Relaxed structures from a DFT study of the reaction O-H* + Hf(NEtMe)4 → O-Hf(NEtMe)3* + HNEtMe (first ligand exchange) on amorphous Ta2O5 with 4.7 OH per nm²

They can include metastable forms, forms that only their symmetry keeps from distorting, and reference structures, such as a clean host or a free molecule. Many lattices were held, and may come from another functional. Learned potentials proposed many of the starting structures, and made any amorphous part.

A slab (12 C, 44 H, 1 Hf, 4 N, 66 O and 24 Ta atoms), relaxed in r2SCAN+rVV10 with the first 49 atoms held:
151
Lattice="11.1278 0 0 -0.443 11.4116 0 0 0 32.5" pbc="T T F"
H 3.724 9.519 6
H 2.882 7.387 6.176
O 2.842 9.295 6.318
O 2.924 6.495 6.567
H 0.595 9.244 6.573
H 1.854 0.684 7.546
O 0.745 9.534 7.479
H 6.773 5.905 7.679
O 9.882 7.999 7.74
O 7.698 6.181 7.752
O 4.599 10.291 7.785
O 2.536 0.328 8.125
O 4.84 5.154 8.054
Ta 2.679 9.712 8.248
Ta 3.183 6.081 8.387
O 7.596 0.341 8.471
O 9.711 10.951 8.577
H 5.228 4.593 8.747
O 1.61 5.16 8.701
O 10.525 2.332 8.774
O 10.202 5.142 8.752
Ta 9.133 6.652 8.841
O 3.209 7.957 8.753
Ta 5.841 0.005 9.033
O 1.934 2.64 8.963
Ta 10.502 9.309 9.037
O 4.866 1.625 9.154
Ta 9.224 1.087 9.33
Ta 0.371 3.85 9.551
O 7.918 2.576 9.663
O 1.227 9.525 9.707
Ta 3.028 1.444 9.814
O 8.508 8.423 9.819
O 3.427 10.754 9.916
O -0.254 7.551 10.129
O 3.652 5.793 10.381
O 8.093 5.995 10.474
O 5.946 4.169 10.618
O 5.814 10.594 10.649
Ta 7.89 4.029 10.814
O 9.86 3.814 10.904
O 9.649 0.663 11.041
O 5.704 8.032 10.97
O 10.435 9.963 11.014
O 1.763 1.004 11.234
O 3.557 2.826 11.165
O 1.224 3.877 11.188
Ta 7.494 7.897 11.373
O 2.809 8.551 11.393
Ta 0.819 8.427 11.544
Ta 4.33 4.612 11.554
Ta 4.377 9.524 11.609
Ta -0.207 11.407 12.215
O 1.237 6.726 12.369
O 7.727 9.41 12.46
O 3.767 11.224 12.501
O -0.052 2.03 12.551
O 8.004 3.512 12.592
Ta 1.94 2.721 12.71
O 1.013 9.996 12.71
O 10.27 8.107 12.768
O 2.918 4.605 12.942
O 5.379 5.513 12.896
Ta 10.035 3.593 12.982
O 9.957 5.445 12.982
O 7.715 6.842 13.007
O 4.821 9.029 13.349
O 3.551 2.311 13.712
O 9.711 11.113 13.701
O 1.618 0.884 13.761
O 0.778 3.928 13.814
Ta 1.73 5.842 14.001
Ta 3.47 0.387 14.076
Ta 9.662 7.005 14.099
O 2.963 7.273 14.208
Ta 8.202 10.159 14.163
O 6.697 11.293 14.223
Ta 6.479 5.981 14.344
O 9.425 3.193 14.762
O 0.162 6.568 14.978
O 8.667 8.483 14.969
O 2.869 10.107 15.036
O 8.332 5.71 15.148
Ta 3.969 8.567 15.137
O 5.628 7.286 15.258
O 6.252 4.379 15.359
O 4.816 0.806 15.453
H 3.293 4.502 15.608
O 2.547 5.112 15.66
Ta 8.036 3.802 15.893
Ta 6.528 0.358 16.047
O 7.351 2.042 16.189
O 5.393 9.721 16.153
O 7.995 10.759 16.165
H 6.04 9.117 16.541
H 3.087 6.886 16.784
O 3.358 7.819 16.797
H 8.327 10.252 16.914
H 1.291 3.145 17.091
H 10.703 2.754 17.319
H -0.079 5.073 17.322
O 8.684 4.19 17.544
H 8.021 7.854 17.589
C 0.453 3.189 17.796
H 2.174 5.135 17.837
H 4.503 5.162 17.783
H 6.037 6.035 17.784
O 6.36 0.202 17.966
H 6.371 3.573 18.174
N 0.176 4.591 18.186
H 9.099 9.048 18.331
C 5.352 5.455 18.411
H 5.425 10.903 18.384
C 8.154 8.505 18.46
H 7.339 9.24 18.493
C 1.438 5.242 18.639
H 0.696 2.607 18.686
H 1.232 6.309 18.743
C 6.05 4.229 18.992
H 4.976 6.12 19.195
H -0.225 8.126 19.426
Hf 9.202 4.77 19.474
H 9.324 2.21 19.59
H 5.322 3.634 19.567
H 2.41 3.668 19.781
N 7.188 4.548 19.84
H 7.243 7.115 19.814
C 8.17 7.691 19.753
C 1.987 4.665 19.93
N 9.295 6.774 19.853
C 10.52 7.466 20.219
H 2.794 5.304 20.297
H 0.185 6.756 20.461
C 9.693 2.279 20.629
H 8.185 8.383 20.612
H 10.611 1.67 20.674
H 1.216 4.589 20.7
N 9.919 3.658 21.027
H 10.363 8.084 21.118
C 6.767 4.75 21.217
H 8.929 1.789 21.254
H 6.009 5.546 21.308
H 6.333 3.835 21.651
H 7.612 5.045 21.847
C 10.286 3.75 22.421
H 0.23 5.638 22.413
H 0.078 3.166 22.608
H 9.621 5.798 22.684
C 10.495 5.176 22.898
H 9.504 3.271 23.038
H 10.673 5.192 23.976

A slab (12 C, 44 H, 1 Hf, 4 N, 66 O and 24 Ta atoms), relaxed in r2SCAN+rVV10 with the first 49 atoms held:
151
Lattice="11.1278 0 0 -0.443 11.4116 0 0 0 32.5" pbc="T T F"
H 3.724 9.519 6
H 2.882 7.387 6.176
O 2.842 9.295 6.318
O 2.924 6.495 6.567
H 0.595 9.244 6.573
H 1.854 0.684 7.546
O 0.745 9.534 7.479
H 6.773 5.905 7.679
O 9.882 7.999 7.74
O 7.698 6.181 7.752
O 4.599 10.291 7.785
O 2.536 0.328 8.125
O 4.84 5.154 8.054
Ta 2.679 9.712 8.248
Ta 3.183 6.081 8.387
O 7.596 0.341 8.471
O 9.711 10.951 8.577
H 5.228 4.593 8.747
O 1.61 5.16 8.701
O 10.525 2.332 8.774
O 10.202 5.142 8.752
Ta 9.133 6.652 8.841
O 3.209 7.957 8.753
Ta 5.841 0.005 9.033
O 1.934 2.64 8.963
Ta 10.502 9.309 9.037
O 4.866 1.625 9.154
Ta 9.224 1.087 9.33
Ta 0.371 3.85 9.551
O 7.918 2.576 9.663
O 1.227 9.525 9.707
Ta 3.028 1.444 9.814
O 8.508 8.423 9.819
O 3.427 10.754 9.916
O -0.254 7.551 10.129
O 3.652 5.793 10.381
O 8.093 5.995 10.474
O 5.946 4.169 10.618
O 5.814 10.594 10.649
Ta 7.89 4.029 10.814
O 9.86 3.814 10.904
O 9.649 0.663 11.041
O 5.704 8.032 10.97
O 10.435 9.963 11.014
O 1.763 1.004 11.234
O 3.557 2.826 11.165
O 1.224 3.877 11.188
Ta 7.494 7.897 11.373
O 2.809 8.551 11.393
Ta 4.331 4.613 11.549
Ta 0.825 8.451 11.531
Ta 4.39 9.509 11.642
Ta 0.226 0 12.223
O 1.222 6.73 12.352
O 7.722 9.417 12.45
O 3.755 11.211 12.519
O -0.045 2.033 12.551
O 8.014 3.507 12.589
Ta 1.956 2.7 12.715
O 10.252 8.111 12.75
O 1.007 9.997 12.716
O 5.37 5.559 12.862
Ta 10.051 3.604 12.969
O 2.936 4.581 12.965
O 9.949 5.445 12.978
O 7.711 6.835 13
O 4.829 8.998 13.355
O 3.545 2.273 13.719
O 9.696 11.114 13.698
O 1.603 0.867 13.764
O 0.8 3.921 13.842
Ta 1.739 5.857 13.947
Ta 3.448 0.34 14.096
Ta 9.652 7.023 14.09
O 3.032 7.178 14.189
Ta 8.178 10.164 14.16
O 6.666 11.282 14.242
Ta 6.484 5.974 14.31
O 9.416 3.177 14.75
O 0.16 6.604 14.893
O 8.601 8.48 14.951
O 2.87 10.055 15.035
O 8.32 5.681 15.149
O 6.268 4.286 15.187
Ta 3.955 8.496 15.226
O 5.607 7.197 15.318
O 4.796 0.77 15.48
Ta 8.002 3.759 15.834
O 2.37 5.272 15.846
H 2.23 4.328 15.997
Ta 6.504 0.324 16.078
O 5.435 9.67 16.139
O 7.334 2.031 16.218
H -0.053 8.779 16.153
O 7.994 10.78 16.165
H 0.773 1.691 16.5
H 6.128 9.083 16.469
H 2.313 2.546 16.648
H 0.304 4.112 16.575
H 4.558 5.562 16.745
O 3.273 7.808 16.779
H 8.489 10.433 16.916
H 4.264 3.401 17.046
H 1.397 9.24 17.027
H 9.662 6.974 17.144
C 1.367 2.331 17.162
C 0.395 8.827 17.166
C 0.585 3.604 17.509
H 10.698 10.798 17.5
O 8.466 4.247 17.591
H 5.871 3.726 17.669
N 4.523 5.354 17.742
N 0.512 7.491 17.724
H 9.051 4.989 17.806
C 4.804 3.901 17.855
H 6.547 6.015 17.859
Hf 2.249 6.333 17.918
O 6.312 0.168 17.975
H 10.765 3.287 17.97
C 10.34 6.938 18.024
C 10.696 9.818 17.988
H 1.622 1.763 18.062
H 9.657 9.483 18.101
H 10.472 5.899 18.345
H 5.306 7.212 18.335
N 1.265 4.54 18.4
C 5.586 6.158 18.367
H 5.468 10.87 18.487
H 4.155 9.275 18.719
H 9.815 7.461 18.839
H -0.035 9.942 19.001
H 4.678 2.215 19.152
C 4.449 3.284 19.19
H 3.389 3.409 19.409
H 5.703 5.866 19.41
H 1.841 8.859 19.402
C 0.976 4.198 19.786
N 2.839 7.066 19.762
C 3.895 9.342 19.782
H 5.038 3.71 20.006
H -0.109 4.237 19.993
C 2.649 8.485 20.035
H 3.7 10.39 20.036
H 1.305 3.18 20.054
H 4.749 9.005 20.378
H 1.462 4.895 20.472
H 3.69 5.36 20.64
C 3.519 6.415 20.857
H 4.498 6.864 21.092
H 2.32 8.622 21.08
H 2.921 6.467 21.784

A slab (12 C, 44 H, 1 Hf, 4 N, 66 O and 24 Ta atoms), relaxed in r2SCAN+rVV10 with the first 49 atoms held:
151
Lattice="11.1278 0 0 -0.443 11.4116 0 0 0 32.5" pbc="T T F"
H 3.724 9.519 6
H 2.882 7.387 6.176
O 2.842 9.295 6.318
O 2.924 6.495 6.567
H 0.595 9.244 6.573
H 1.854 0.684 7.546
O 0.745 9.534 7.479
H 6.773 5.905 7.679
O 9.882 7.999 7.74
O 7.698 6.181 7.752
O 4.599 10.291 7.785
O 2.536 0.328 8.125
O 4.84 5.154 8.054
Ta 2.679 9.712 8.248
Ta 3.183 6.081 8.387
O 7.596 0.341 8.471
O 9.711 10.951 8.577
H 5.228 4.593 8.747
O 1.61 5.16 8.701
O 10.525 2.332 8.774
O 10.202 5.142 8.752
Ta 9.133 6.652 8.841
O 3.209 7.957 8.753
Ta 5.841 0.005 9.033
O 1.934 2.64 8.963
Ta 10.502 9.309 9.037
O 4.866 1.625 9.154
Ta 9.224 1.087 9.33
Ta 0.371 3.85 9.551
O 7.918 2.576 9.663
O 1.227 9.525 9.707
Ta 3.028 1.444 9.814
O 8.508 8.423 9.819
O 3.427 10.754 9.916
O -0.254 7.551 10.129
O 3.652 5.793 10.381
O 8.093 5.995 10.474
O 5.946 4.169 10.618
O 5.814 10.594 10.649
Ta 7.89 4.029 10.814
O 9.86 3.814 10.904
O 9.649 0.663 11.041
O 5.704 8.032 10.97
O 10.435 9.963 11.014
O 1.763 1.004 11.234
O 3.557 2.826 11.165
O 1.224 3.877 11.188
Ta 7.494 7.897 11.373
O 2.809 8.551 11.393
Ta 4.324 4.61 11.562
Ta 0.79 8.405 11.57
Ta 4.362 9.527 11.563
Ta -0.224 11.396 12.227
O -0.041 2.025 12.547
O 1.237 6.807 12.484
O 7.683 9.425 12.453
O 3.764 11.162 12.527
O 7.992 3.485 12.589
Ta 1.946 2.711 12.701
O 10.15 8.09 12.676
O 0.98 9.976 12.739
O 5.366 5.476 12.919
Ta 10.007 3.561 13.002
O 2.917 4.582 12.976
O 9.947 5.407 12.95
O 7.656 6.815 12.983
O 4.865 9 13.338
O 3.578 2.252 13.657
O 9.671 11.107 13.695
O 1.608 0.868 13.79
O 0.786 3.902 13.838
Ta 9.597 6.984 14.037
Ta 3.451 0.359 14.092
Ta 1.699 5.759 14.104
Ta 8.158 10.145 14.161
O 3.046 7.159 14.285
O 6.615 11.228 14.272
Ta 6.465 5.937 14.372
O 9.449 3.139 14.769
O 0.072 6.604 14.895
O 8.592 8.465 14.936
Ta 4.048 8.525 15.005
O 2.885 10.017 14.987
O 8.322 5.668 15.089
O 5.65 7.264 15.322
O 4.738 0.762 15.522
O 6.223 4.416 15.456
Ta 8.059 3.784 15.93
O 2.175 5.338 15.869
H 1.059 8.713 15.958
Ta 6.482 0.345 16.089
O 7.272 2.021 16.191
H 0.675 3.495 16.19
O 5.333 9.661 16.235
O 7.953 10.738 16.183
H 10.513 8.847 16.443
H 6.063 9.081 16.49
H 3.385 3.368 16.69
H 4.524 5.338 16.781
C 0.413 8.786 16.833
O 3.325 7.792 16.893
H 8.394 10.353 16.945
H 0.549 10.944 16.925
C 0.599 3.194 17.231
H 5.014 3.041 17.301
H 10.82 2.597 17.37
H 1.468 2.59 17.489
C 4.066 3.539 17.523
O 8.684 4.185 17.516
H 3.612 8.387 17.598
C 0.741 10.081 17.574
H 10.846 4.9 17.741
N 4.257 4.994 17.705
Hf 2.077 6.236 17.724
N 0.535 7.586 17.655
H 6.017 7.123 17.761
H 9.611 7.056 17.828
H 1.797 10.107 17.862
O 6.347 0.176 18.01
N 0.546 4.404 18.094
H 6.293 4.666 18.156
H 3.654 3.104 18.439
C 10.46 7.39 18.449
H 5.58 10.798 18.447
H 0.141 10.202 18.482
C 5.438 5.214 18.573
C 5.808 6.673 18.736
H 10.149 8.313 18.963
H 10.612 6.642 19.233
H 5.006 7.232 19.224
H 6.713 6.753 19.345
H 10.208 3.78 19.474
C 0.149 4.024 19.489
H 5.233 4.759 19.544
H 0.684 1.913 19.565
N 2.4 6.525 19.769
H 1.24 8.26 19.882
H 3.556 9.095 19.89
H 2.012 3.006 19.977
C 0.934 2.855 20.056
H 0.294 4.905 20.118
H 3.288 4.666 20.185
C 1.977 7.729 20.487
C 3.024 5.597 20.689
C 3.112 8.699 20.812
H 0.693 2.749 21.116
H 3.945 5.989 21.149
H 1.479 7.44 21.43
H 3.909 8.228 21.394
H 2.737 9.551 21.387
H 2.342 5.337 21.517

A slab (12 C, 44 H, 1 Hf, 4 N, 66 O and 24 Ta atoms), relaxed in r2SCAN+rVV10 with the first 49 atoms held:
151
Lattice="11.1278 0 0 -0.443 11.4116 0 0 0 32.5" pbc="T T F"
H 3.724 9.519 6
H 2.882 7.387 6.176
O 2.842 9.295 6.318
O 2.924 6.495 6.567
H 0.595 9.244 6.573
H 1.854 0.684 7.546
O 0.745 9.534 7.479
H 6.773 5.905 7.679
O 9.882 7.999 7.74
O 7.698 6.181 7.752
O 4.599 10.291 7.785
O 2.536 0.328 8.125
O 4.84 5.154 8.054
Ta 2.679 9.712 8.248
Ta 3.183 6.081 8.387
O 7.596 0.341 8.471
O 9.711 10.951 8.577
H 5.228 4.593 8.747
O 1.61 5.16 8.701
O 10.525 2.332 8.774
O 10.202 5.142 8.752
Ta 9.133 6.652 8.841
O 3.209 7.957 8.753
Ta 5.841 0.005 9.033
O 1.934 2.64 8.963
Ta 10.502 9.309 9.037
O 4.866 1.625 9.154
Ta 9.224 1.087 9.33
Ta 0.371 3.85 9.551
O 7.918 2.576 9.663
O 1.227 9.525 9.707
Ta 3.028 1.444 9.814
O 8.508 8.423 9.819
O 3.427 10.754 9.916
O -0.254 7.551 10.129
O 3.652 5.793 10.381
O 8.093 5.995 10.474
O 5.946 4.169 10.618
O 5.814 10.594 10.649
Ta 7.89 4.029 10.814
O 9.86 3.814 10.904
O 9.649 0.663 11.041
O 5.704 8.032 10.97
O 10.435 9.963 11.014
O 1.763 1.004 11.234
O 3.557 2.826 11.165
O 1.224 3.877 11.188
Ta 7.494 7.897 11.373
O 2.809 8.551 11.393
Ta 4.326 4.613 11.556
Ta 0.796 8.435 11.557
Ta 4.371 9.526 11.569
Ta -0.241 11.406 12.246
O 1.251 6.775 12.439
O -0.027 2.032 12.547
O 7.716 9.38 12.482
O 3.793 11.157 12.523
O 8.01 3.524 12.595
Ta 1.966 2.7 12.707
O 10.221 8.082 12.729
O 0.984 9.99 12.727
O 5.377 5.535 12.862
Ta 10.045 3.588 12.977
O 2.924 4.581 12.962
O 9.998 5.424 12.995
O 7.717 6.799 12.99
O 4.881 8.973 13.326
O 3.599 2.243 13.636
O 9.641 11.135 13.691
O 1.621 0.872 13.793
O 0.806 3.904 13.859
Ta 1.705 5.804 14.03
Ta 3.476 0.352 14.092
Ta 9.625 7.013 14.097
Ta 8.132 10.158 14.208
Ta 6.51 5.911 14.312
O 3.062 7.109 14.3
O 6.604 11.17 14.273
O 9.421 3.114 14.736
O 0.133 6.645 14.932
O 2.874 9.973 14.922
Ta 4.083 8.517 15.014
O 8.635 8.457 14.988
O 8.337 5.625 15.144
O 6.264 4.241 15.217
O 5.668 7.196 15.259
O 4.708 0.723 15.538
Ta 7.988 3.669 15.829
O 2.316 5.291 15.864
O 7.335 1.965 16.175
O 7.922 10.713 16.245
Ta 6.419 0.242 16.25
O 5.298 9.599 16.268
H 1.817 4.631 16.356
H 2.903 6.966 16.688
O 3.399 7.803 16.841
H 5.583 9.014 17.031
H 8.26 10.166 16.962
H 2.417 10.352 17.146
H 4.669 5.647 17.16
H 0.714 6.645 17.419
H 1.109 8.348 17.421
H 6.955 6.602 17.47
O 8.506 4.139 17.597
H 9.864 8.064 17.764
H 2.757 0.522 17.943
O 6.146 0.211 18.012
C 5.177 5.544 18.118
C 0.794 7.528 18.075
C 2.306 10.851 18.111
H 5.593 4.533 18.161
H 8.403 3.53 18.335
C 6.264 6.586 18.328
H 7.612 8.837 18.343
N 5.726 7.92 18.582
C 10.531 7.857 18.608
H 1.353 10.563 18.562
H 4.299 10.867 18.602
H 4.421 5.597 18.92
Hf 3.672 8.234 18.975
N 3.415 10.47 19.02
N 1.817 7.306 19.101
C 6.786 8.788 19.075
H 1.283 5.262 19.242
H 6.883 6.286 19.193
H 10.091 7.027 19.166
H 6.433 9.809 19.237
H 10.552 8.736 19.263
C 1.495 6.131 19.891
H 7.242 8.413 20.006
H 3.402 0.792 20.113
C 3.261 11.17 20.328
H 2.329 5.867 20.544
H 0.609 6.277 20.526
H 5.779 0.266 20.594
H 2.437 10.696 20.871
H 5.959 7.302 20.981
N 3.955 7.857 20.984
C 4.539 11.167 21.14
H 4.706 5.178 21.272
H 1.99 8.48 21.42
H 4.859 10.145 21.359
C 5.107 7.275 21.66
C 2.884 8.12 21.936
H 4.815 0.277 22.085
C 4.914 5.831 22.124
H 2.585 7.229 22.504
H 5.377 7.896 22.533
H 5.823 5.469 22.613
H 3.195 8.883 22.67
H 4.094 5.728 22.839

A slab (12 C, 44 H, 1 Hf, 4 N, 66 O and 24 Ta atoms), relaxed in r2SCAN+rVV10 with the first 49 atoms held:
151
Lattice="11.1278 0 0 -0.443 11.4116 0 0 0 32.5" pbc="T T F"
H 3.724 9.519 6
H 2.882 7.387 6.176
O 2.842 9.295 6.318
O 2.924 6.495 6.567
H 0.595 9.244 6.573
H 1.854 0.684 7.546
O 0.745 9.534 7.479
H 6.773 5.905 7.679
O 9.882 7.999 7.74
O 7.698 6.181 7.752
O 4.599 10.292 7.785
O 2.536 0.328 8.125
O 4.84 5.154 8.054
Ta 2.679 9.712 8.248
Ta 3.183 6.081 8.387
O 7.596 0.341 8.471
O 9.711 10.951 8.577
H 5.228 4.592 8.747
O 1.61 5.16 8.701
O 10.525 2.332 8.774
O 10.202 5.142 8.752
Ta 9.133 6.652 8.841
O 3.209 7.957 8.753
Ta 5.841 0.005 9.033
O 1.934 2.64 8.963
Ta 10.502 9.309 9.037
O 4.866 1.625 9.154
Ta 9.224 1.087 9.33
Ta 0.372 3.85 9.551
O 7.918 2.576 9.663
O 1.227 9.526 9.707
Ta 3.028 1.444 9.814
O 8.508 8.423 9.819
O 3.427 10.754 9.916
O -0.254 7.551 10.128
O 3.652 5.792 10.381
O 8.093 5.994 10.474
O 5.946 4.169 10.618
O 5.814 10.594 10.649
Ta 7.89 4.029 10.814
O 9.86 3.814 10.904
O 9.649 0.663 11.041
O 5.704 8.032 10.97
O 10.435 9.963 11.014
O 1.763 1.004 11.234
O 3.557 2.826 11.165
O 1.224 3.877 11.188
Ta 7.494 7.897 11.373
O 2.809 8.551 11.393
Ta 4.323 4.609 11.557
Ta 0.795 8.433 11.557
Ta 4.369 9.531 11.568
Ta -0.234 11.402 12.245
O 1.245 6.776 12.442
O 7.709 9.382 12.485
O 3.809 11.174 12.52
O -0.022 2.027 12.558
O 8.009 3.522 12.593
Ta 1.968 2.703 12.712
O 10.21 8.079 12.718
O 0.978 9.983 12.731
O 5.384 5.498 12.878
Ta 10.041 3.582 12.973
O 2.916 4.59 12.959
O 9.998 5.417 13.003
O 7.71 6.795 12.991
O 4.876 8.981 13.323
O 3.611 2.269 13.641
O 9.649 11.133 13.692
O 1.649 0.875 13.792
O 0.804 3.9 13.867
Ta 1.698 5.804 14.034
Ta 3.512 0.378 14.097
Ta 9.621 7.015 14.094
Ta 8.138 10.16 14.205
Ta 6.514 5.901 14.321
O 3.05 7.11 14.303
O 6.621 11.191 14.288
O 9.397 3.101 14.726
O 0.127 6.653 14.937
O 2.881 9.989 14.894
Ta 4.073 8.521 15.008
O 8.643 8.463 14.989
O 8.344 5.639 15.155
O 5.654 7.194 15.236
O 6.287 4.241 15.259
O 4.735 0.733 15.555
Ta 8.01 3.663 15.861
O 2.306 5.298 15.868
O 5.307 9.593 16.237
O 7.937 10.706 16.248
Ta 6.451 0.245 16.274
O 7.355 1.975 16.292
H 1.822 4.613 16.34
H 2.862 7.012 16.699
O 3.334 7.862 16.843
H 5.548 9.051 17.032
H 8.282 10.164 16.964
H 2.212 10.252 17.002
H 0.952 8.186 17.346
H 5.071 6.153 17.439
H 2.51 0.503 17.602
O 8.661 4.185 17.567
H 0.534 6.494 17.563
H 6.782 6.528 17.567
H 8.914 5.099 17.736
C 2.095 10.86 17.899
O 6.159 0.083 18.02
C 5.844 6.47 18.147
C 0.702 7.44 18.104
H 1.153 10.607 18.392
H 4.109 10.955 18.406
H 7.466 8.577 18.541
H -0.257 7.745 18.552
N 5.504 7.808 18.634
H 6.21 4.433 18.775
N 3.214 10.623 18.843
Hf 3.528 8.378 18.993
N 1.754 7.32 19.105
C 5.979 5.401 19.229
C 6.636 8.473 19.263
H 1.54 5.243 19.381
H 6.363 9.483 19.584
H 3.208 1.084 19.673
H 5.044 5.298 19.789
H 6.781 5.623 19.94
C 3.479 0.085 20.041
C 1.517 6.176 19.978
H 10.461 6.112 20.084
H 7.041 7.933 20.131
H 5.551 0.598 20.329
H 2.18 11.119 20.608
H 2.347 6.111 20.69
C 0.197 6.212 20.747
C 4.723 0.173 20.899
N 3.781 8.226 21.03
H 5.495 7.066 21.191
H 1.81 8.956 21.212
H 0.092 7.148 21.302
H 4.572 10.597 21.258
H 0.155 5.383 21.459
H 4.522 0.811 21.763
C 4.783 7.561 21.849
C 2.651 8.65 21.844
H 6.11 9.229 22.266
H 4.293 6.761 22.434
H 2.288 7.829 22.483
H 2.897 9.495 22.504
C 5.543 8.469 22.812
H 6.251 7.879 23.402
H 4.876 8.979 23.512

A slab (9 C, 35 H, 1 Hf, 3 N, 66 O and 24 Ta atoms), relaxed in r2SCAN+rVV10 with the first 49 atoms held:
138
Lattice="11.1278 0 0 -0.443 11.4116 0 0 0 32.5" pbc="T T F"
H 3.724 9.519 6
H 2.882 7.387 6.176
O 2.842 9.295 6.318
O 2.924 6.495 6.567
H 0.595 9.244 6.573
H 1.854 0.684 7.546
O 0.745 9.534 7.479
H 6.773 5.905 7.679
O 9.882 7.999 7.74
O 7.698 6.181 7.752
O 4.599 10.291 7.785
O 2.536 0.328 8.125
O 4.84 5.154 8.054
Ta 2.679 9.712 8.248
Ta 3.183 6.081 8.387
O 7.596 0.341 8.471
O 9.711 10.951 8.577
H 5.228 4.593 8.747
O 1.61 5.16 8.701
O 10.525 2.332 8.774
O 10.202 5.142 8.752
Ta 9.133 6.652 8.841
O 3.209 7.957 8.753
Ta 5.841 0.005 9.033
O 1.934 2.64 8.963
Ta 10.502 9.309 9.037
O 4.866 1.625 9.154
Ta 9.224 1.087 9.33
Ta 0.371 3.85 9.551
O 7.918 2.576 9.663
O 1.227 9.525 9.707
Ta 3.028 1.444 9.814
O 8.508 8.423 9.819
O 3.427 10.754 9.916
O -0.254 7.551 10.129
O 3.652 5.793 10.381
O 8.093 5.995 10.474
O 5.946 4.169 10.618
O 5.814 10.594 10.649
Ta 7.89 4.029 10.814
O 9.86 3.814 10.904
O 9.649 0.663 11.041
O 5.704 8.032 10.97
O 10.435 9.963 11.014
O 1.763 1.004 11.234
O 3.557 2.826 11.165
O 1.224 3.877 11.188
Ta 7.494 7.897 11.373
O 2.809 8.551 11.393
Ta 0.816 8.455 11.53
Ta 4.333 4.614 11.555
Ta 4.386 9.511 11.623
Ta 0.226 0.003 12.224
O 1.217 6.75 12.365
O 7.706 9.41 12.468
O 3.759 11.201 12.512
O -0.042 2.033 12.553
O 8.013 3.512 12.589
Ta 1.959 2.703 12.718
O 10.214 8.102 12.711
O 0.996 9.992 12.724
O 5.379 5.526 12.882
Ta 10.044 3.596 12.973
O 2.928 4.579 12.959
O 9.972 5.436 12.999
O 7.705 6.826 13.004
O 4.839 8.992 13.339
O 3.56 2.259 13.691
O 9.69 11.116 13.696
O 1.604 0.866 13.768
O 0.798 3.921 13.848
Ta 1.73 5.853 13.947
Ta 3.45 0.335 14.087
Ta 9.647 7.032 14.083
O 3.092 7.093 14.192
Ta 8.181 10.164 14.168
Ta 6.494 5.949 14.334
O 6.691 11.31 14.252
O 9.404 3.155 14.745
O 0.164 6.693 14.896
O 8.651 8.491 14.976
O 2.87 10.02 14.987
O 6.29 4.28 15.244
O 8.341 5.675 15.168
Ta 3.988 8.49 15.165
O 5.661 7.228 15.301
O 4.792 0.746 15.472
Ta 8.026 3.749 15.872
O 2.224 5.269 15.864
Ta 6.503 0.325 16.086
H 1.573 4.61 16.145
O 5.428 9.674 16.108
O 7.334 2.024 16.245
O 7.984 10.756 16.183
H 6.077 9.079 16.505
O 3.333 7.798 16.745
H 4.86 3.085 16.921
H 3.117 3.269 16.938
H 8.388 10.317 16.937
H 0.698 8.056 17.175
H 10.328 6.104 17.353
C 4.007 3.328 17.57
O 8.624 4.144 17.604
H 0.136 3.734 17.804
H 9.085 4.93 17.925
Hf 2.83 6.188 17.888
H 10.305 8.486 17.948
O 6.314 0.127 17.979
H 6.241 4.785 18.024
C 0.092 7.9 18.075
N 4.15 4.652 18.155
H 3.927 2.538 18.33
C -0.243 6.427 18.262
N 0.928 5.611 18.457
H 5.476 10.821 18.481
H 4.066 9.086 18.614
C 0.613 4.217 18.681
C 5.447 4.83 18.792
H 1.518 3.65 18.919
H 0.641 8.289 18.936
H 10.194 6.318 19.124
H 5.482 5.84 19.215
H 5.906 2.805 19.469
H -0.088 4.084 19.523
N 3.402 7.33 19.504
C 3.977 8.647 19.613
C 5.78 3.811 19.877
H 4.982 8.619 20.078
H 3.37 9.337 20.222
H 6.718 4.083 20.37
H 4.99 3.782 20.634
H 3.069 5.603 20.627
C 3.23 6.677 20.796
H 1.128 7.061 21.087
H 4.168 6.748 21.377
C 2.068 7.214 21.626
H 2.177 8.281 21.836
H 2.001 6.692 22.585
